DFT results

formula & space group & system & theory & remark & result \\
\hline
trigonal GeSi3O8 & P3221, No. 154 & O vacancy defect, 6c lattice site at (0.21, 0.64, 0.8) in reduced coordinates & HSE06 & further charges may be stable & charge-state transition level (0/2+) referenced to the VBM 2.87 eV; charge-state transition level (0/2+) under the CBM 4.10 eV \\
edgarbaileyite (Hg6Si2O7) & - & H at an interstitial site & HSE06 & further charges may be stable & charge-state transition level (-/+) referenced to the VBM 2.18 eV; charge-state transition level (-/+) under the CBM 0.18 eV \\
CuZn2AlTe4 & I-42m & Li on Zn's site & HSE06 & - & charge-state transition level (-/0) referenced to the VBM 0.05 eV; charge-state transition level (-/0) under the CBM 2.20 eV \\
theta-Al2O3 & C2/m & Hf on Al's site & r2SCAN & - & charge-state transition level (0/+) referenced to the VBM 4.76 eV; charge-state transition level (-/0) referenced to the VBM 5.04 eV \\
zincblende AlAs & - & defect pair of H at an interstitial site and O at the As position & r2SCAN & - & charge-state transition level (0/2+) referenced to the VBM -0.10 eV \\
monoclinic InGaZnO4 & P2/m, No. 10 & defect pair of a Ga vacancy defect and Al at the Ga position, ordered mixed crystal & PBE0 & Al_Ga–v_Ga can rearrange into a lower defect & charge-state transition level (3-/2-) referenced to the VBM 2.05 eV \\
orthorhombic Ca4(CN2)N2 & Pnma, No. 62 & N vacancy defect, 4c lattice site at (0.5, 0.25, 0.62) in reduced coordinates & r2SCAN with HSE06 band edges & further charges may be stable & charge-state transition level (+/2+) referenced to the VBM 1.17 eV; charge-state transition level (+/2+) under the CBM 1.62 eV \\
rhombohedral HgInAsSe & R3m, No. 160 & La at the Hg position & HSE06 & - & charge-state transition level (0/+) referenced to the VBM 0.20 eV; charge-state transition level (0/+) under the CBM 0.00 eV \\
SrSnSi3O9 & P-6c2 & Li on Sr's site & r2SCAN with HSE06 band edges & further charges may be stable & charge-state transition level (-/0) referenced to the VBM 1.68 eV; charge-state transition level (-/0) under the CBM 4.05 eV \\
rhombohedral Sn2O3 & R-3, No. 148 & S at the O position & HSE06 & - & charge-state transition level (2-/0) referenced to the VBM 2.75 eV; charge-state transition level (2-/0) under the CBM 0.47 eV \\
CdSO4·H2O & P21/c & Ag on Cd's site & HSE06 & - & charge-state transition level (0/+) referenced to the VBM 0.36 eV; charge-state transition level (0/+) under the CBM 5.26 eV; charge-state transition level (-/0) referenced to the VBM 2.08 eV; charge-state transition level (-/0) under the CBM 3.54 eV \\
monoclinic HfO2 & P21/c, No. 14 & defect pair of N at an interstitial site and F at the O position & PBE0 & F_O–N_i(-2) can rearrange into a lower defect; F_O–N_i can rearrange into a lower defect & charge-state transition level (2-/0) referenced to the VBM 3.69 eV \\
monoclinic ZrSi2O6 & C2/c, No. 15 & H at an interstitial site & r2SCAN with HSE06 band edges & further charges may be stable & charge-state transition level (-/+) referenced to the VBM 4.75 eV; charge-state transition level (-/+) under the CBM 2.04 eV \\
cubic perovskite BaZrO3 & - & Ba antisite on the Zr site & r2SCAN with HSE06 band edges & - & charge-state transition level (2-/0) referenced to the VBM 1.44 eV; charge-state transition level (2-/0) under the CBM 3.25 eV \\
tetragonal Mg6CdZnO8 & P4/mmm, No. 123 & Li at the Mg position, at (0, 0, 0), Wyckoff 1a & r2SCAN with HSE06 band edges & - & charge-state transition level (-/0) referenced to the VBM 0.04 eV; charge-state transition level (-/0) under the CBM 2.92 eV \\
monoclinic BiMgVO5 & P21/c, No. 14 & Mg antisite on the Bi site & HSE06 & further charges may be stable & charge-state transition level (-/+) referenced to the VBM 0.77 eV; charge-state transition level (-/+) under the CBM 3.63 eV \\
orthorhombic Zn2TaN3 & Cmc21, No. 36 & N self-interstitial & r2SCAN with HSE06 band edges & - & charge-state transition level (3-/-) referenced to the VBM 3.35 eV; charge-state transition level (3-/-) under the CBM 0.15 eV \\
orthorhombic Hf2N2S & Immm, No. 71 & N vacancy defect & DD-RSH-CAM & - & charge-state transition level (2+/3+) referenced to the VBM 1.17 eV; charge-state transition level (2+/3+) under the CBM 2.35 eV; charge-state transition level (+/2+) referenced to the VBM 1.48 eV; charge-state transition level (+/2+) under the CBM 2.05 eV; charge-state transition level (0/+) referenced to the VBM 3.06 eV; charge-state transition level (0/+) under the CBM 0.47 eV \\
rhombohedral CaGa2As2 & R-3m, No. 166 & C at the As position & HSE06 & - & charge-state transition level (-/0) referenced to the VBM 0.00 eV; charge-state transition level (-/0) under the CBM 0.40 eV \\
2H-WSe2 & P63/mmc, No. 194 & Sn at the Se position & r2SCAN+rVV10 with HSE06 band edges & - & charge-state transition level (0/+) referenced to the VBM 0.10 eV; charge-state transition level (0/+) under the CBM 1.40 eV; charge-state transition level (-/0) referenced to the VBM 0.63 eV; charge-state transition level (-/0) under the CBM 0.87 eV; charge-state transition level (2-/-) referenced to the VBM 1.07 eV; charge-state transition level (2-/-) under the CBM 0.43 eV \\
BaLa2ZnO5 & I4/mcm & F on O's site, site 4c at 0 0 0 & HSE06 & - & charge-state transition level (0/+) referenced to the VBM 4.64 eV; charge-state transition level (0/+) under the CBM 0.01 eV \\
monoclinic Bi2WO4(TeO3)2 & C2/c, No. 15 & Te antisite on the Bi site & r2SCAN+rVV10 with HSE06 band edges & - & charge-state transition level (3-/+) referenced to the VBM 3.02 eV; charge-state transition level (3-/+) under the CBM 0.88 eV \\
MgCdSe2 & P-4m2 & Al on Mg's site & r2SCAN+rVV10 with HSE06 band edges & - & charge-state transition level (0/+) referenced to the VBM 2.46 eV; charge-state transition level (0/+) under the CBM 0.04 eV \\
tetragonal Mg2SnGeP4 & I-4, No. 82 & Mg antisite on the Sn site & HSE06 & - & charge-state transition level (2-/-) referenced to the VBM 0.73 eV; charge-state transition level (2-/-) under the CBM 1.54 eV \\